InGaZnO4 [P2/m], nearest-neighbor F_i–F_i pair, Ga and Zn ordered in rows, charge 0, on the O site with 2 Ga at 1.89 to 1.90 Å and 2 Zn at 1.99 to 2.34 Å, atom: O with 1 O at 1.47 Å, 1 Ga at 1.94 Å and 1 Zn at 1.95 Å, part of the defect / r²SCAN ΔSCF (remark: such values missed their lab check) / core-level O 1s binding-energy shift (relative to the mean over O's sites in the perfect crystal) 1.99 eV / initial-state part of the O 1s shift (relative to the mean over O's sites in the perfect crystal) 1.61 eV / final-state (screening) part of the O 1s shift (relative to the mean over O's sites in the perfect crystal) 0.38 eV